Relaxed structures from a DFT study of Al on Y's site next to Ge on Y's site in Y2O3 (Ia-3); on the Y site with 6 O at a mean 2.28 Å and the Y site with 6 O at a mean 2.28 Å

They can include metastable forms, forms that only their symmetry keeps from distorting, and reference structures, such as a clean host or a free molecule. Many lattices were held, and may come from another functional. Learned potentials proposed many of the starting structures, and made any amorphous part.

A supercell with the defect (1 Al, 1 Ge, 96 O and 62 Y atoms, net moment 1 μB), relaxed in HSE06:
160
Lattice="0 -10.6089 -10.6089 -10.6089 10.6089 0 10.6089 0 -10.6089" pbc="T T T"
O 6.781 -6.679 -20.178
O 9.414 -8.98 -19.703
O 1.45 -1.158 -19.564
Y 7.616 -5.308 -18.563
Y -2.295 0.069 -18.547
Y 5.309 -2.642 -18.227
Y 0.005 2.667 -18.205
O 9.238 -6.315 -17.367
O 3.929 -4.256 -17.41
O 1.385 1.063 -17.374
O 6.354 -6.795 -17.293
O 1.04 -3.824 -17.286
O -1.074 -1.475 -17.327
O 6.801 -3.919 -16.953
O 3.836 -1.381 -16.946
O -1.495 1.383 -16.893
Y 7.955 -7.594 -15.896
Y 5.305 -5.306 -15.917
Y 2.654 -3.004 -15.919
Y -2.659 -2.307 -15.918
Y 0.002 -0.001 -15.909
Y 2.654 2.315 -15.897
O 3.812 -6.706 -14.87
O -1.489 -3.936 -14.875
O 1.486 -1.39 -14.871
O -3.868 1.383 -14.867
O 9.145 -3.88 -14.842
O 4.261 -3.824 -14.534
O -4.279 -1.494 -14.537
O 6.379 -1.486 -14.514
O 1.041 1.486 -14.524
O -1.037 3.841 -14.523
O 3.82 -9.664 -14.392
O 6.671 -6.354 -14.409
O 1.386 -4.27 -14.418
O -1.393 -1.055 -14.425
O 3.932 1.047 -14.408
Y 5.263 -7.97 -13.609
Y -0.008 -2.669 -13.613
Y -2.288 -5.343 -13.252
Y 2.998 -5.318 -13.26
Y -3.024 -0.003 -13.271
Y 2.298 -0.004 -13.262
Y 7.615 -0.037 -13.252
Y -2.298 5.315 -13.265
Y 0.12 -8.07 -12.94
Y 5.295 -2.66 -12.914
Y -5.35 -2.637 -12.913
Y -0.009 2.652 -12.911
O 1.958 -9.277 -12.209
O -6.874 -0.962 -12.229
O 1.385 -6.403 -12.106
O -3.943 -4.253 -12.108
O 6.691 -4.249 -12.087
O 3.919 -1.052 -12.105
O -1.399 1.039 -12.108
O 1.373 4.268 -12.111
O 4.278 -6.785 -11.986
O -1.044 -3.85 -11.989
O 1.035 -1.496 -11.997
O -4.282 1.49 -12.001
O 6.411 1.473 -11.999
O 4.261 3.829 -11.985
O -1.056 6.787 -12.001
O -1.457 -6.77 -11.671
O 3.811 -3.931 -11.66
O -3.881 -1.377 -11.661
O 6.788 -1.39 -11.65
O 1.48 1.381 -11.653
O -1.498 3.924 -11.652
Y 2.675 -7.698 -10.679
Ge 10.407 -0.209 -10.693
Y 0.006 -5.36 -10.61
Y -5.32 -5.28 -10.604
Y -2.66 -3.009 -10.621
Y 2.643 -2.314 -10.616
Y -8.041 -2.225 -10.585
Y -5.348 0.029 -10.625
Y -0.008 -0.006 -10.617
Y 5.302 0.001 -10.613
Y -2.664 2.3 -10.615
Y 7.972 2.311 -10.557
Y 2.644 3.006 -10.614
Y -5.311 5.3 -10.6
Y -0.007 5.311 -10.61
Y -2.658 7.6 -10.636
O -1.399 9.369 -9.712
O 1.489 -3.944 -9.562
O -1.497 -1.391 -9.576
O 3.809 1.385 -9.584
O -3.811 3.925 -9.558
O 1.486 6.675 -9.586
O -6.805 1.373 -9.544
O -6.341 -1.486 -9.275
O 1.076 -6.836 -9.244
O -4.25 -3.812 -9.226
O 4.258 -1.497 -9.241
O -1.056 1.486 -9.237
O 1.031 3.815 -9.242
O -4.257 6.805 -9.23
O -1.378 -4.277 -9.131
O 1.378 -1.056 -9.139
O -3.944 1.031 -9.14
O 6.644 1.026 -9.108
O -6.681 4.248 -9.128
O 3.915 4.26 -9.123
O -1.397 6.4 -9.13
Y 0.004 -2.66 -8.31
Y -5.305 2.653 -8.296
Y 5.295 2.654 -8.305
Y 0.033 7.958 -8.28
Y 2.319 -5.309 -7.956
Y -2.3 -0.006 -7.96
Y 3 0.001 -7.983
Y -2.996 5.309 -7.953
Y 2.304 5.31 -7.971
Y -7.621 0 -7.933
Y 0 2.645 -7.616
Y -5.31 7.957 -7.611
O -3.916 -1.04 -6.79
O 1.387 1.02 -6.846
O -1.375 4.257 -6.795
O -6.695 6.369 -6.761
O -3.939 9.569 -6.794
O -1.021 -1.486 -6.684
O -6.335 1.504 -6.658
O 4.261 1.483 -6.685
O -4.253 3.817 -6.682
O 1.069 -3.759 -6.648
O 3.788 -1.373 -6.356
O -1.484 1.367 -6.356
O 1.502 3.93 -6.387
O -3.821 6.686 -6.354
O -9.102 3.961 -6.325
Y 0.015 -5.259 -5.283
Y -2.625 -2.296 -5.311
Y -5.293 0.008 -5.297
Y 5.282 -0.013 -5.314
Y 0.041 0.055 -5.279
Y 2.618 2.309 -5.324
Y -2.634 2.993 -5.294
Y -5.301 5.299 -5.298
Y 0.007 5.272 -5.285
Y -7.926 7.663 -5.247
O -3.789 1.369 -4.239
O 0.87 1.709 -4.169
O -6.794 3.933 -4.239
O 1.719 -1.13 -3.857
O -1.056 3.811 -3.895
O -6.344 6.793 -3.921
O -1.343 -1.018 -3.821
O -3.924 4.249 -3.813
O -9.222 6.461 -3.772
Y -5.291 2.654 -2.987
Y 0.011 -2.561 -2.921
Al 2.64 0.058 -2.704
Y -7.613 5.322 -2.638
O -1.232 0.8 -1.304
O -9.942 9.139 -1.064
O -6.825 6.736 -1.036
